First-principles data

[r2SCAN meta-GGA] ScAlN2 (space group R3m), neutral Sc vacancy, 28-atom cell: total spin magnetic moment of the cell = 3 μ_B, max. atomic spin moment ms = 0.559 μ_B
[HSE06@PBE] (010)-oriented aragonite-type PbCO3 surface, 5.2 Å film: ionization energy = 7.91 eV
[DFT (PBE)] (0001)-oriented SnGe surface (space group R-3m), 14.1 Å film, hydrogen-capped: ionization energy = 4.37 eV
[HSE06@PBE] (001)-oriented Na3AsS4 surface (space group P-421c), 18.0 Å film: CBM depth below vacuum = 3.92 eV
[DFT (PBE)] (110)-oriented fcc Au surface, 22.9 Å film: electron work function = 4.97 eV [measured: work function = 5.2 eV (fcc, single crystal, (110) face)]
[HSE06 hybrid DFT] (0001)-oriented Ti3Al surface (space group P63/mmc), 4.6 Å film: electron work function = 4.17 eV
[PET-OMat-S (machine-learned potential)] (001)-oriented OsSbS surface (space group P21/c), 11.6 Å film: surface energy per unit area = 1.18 J/m^2
[DFT (PBEsol)] Nb6C5N (space group P-31m): ρ = 8.040 g/cm3, average distance from each atom to its closest neighbor = 2.212 Å, unit-cell parameter a = 5.320 Å, length of lattice vector c = 5.322 Å, average distance from N to its 6 nearest neighbors = 2.226 Å, average distance from C to its 6 nearest neighbors = 2.215 Å